Calculated properties

Compound  Case  Method  Remark  Minimum segregation energy over all sites, relative to a substitutional site in bulk Mo (negative if bound) [eV]
Ti at the Σ7 symmetric tilt grain boundary of bcc Mo with boundary plane (321) and tilt axis [-111]  one impurity atom per 0.93 nm²  RPBE  the same calculation in r2SCAN missed its lab check  0.00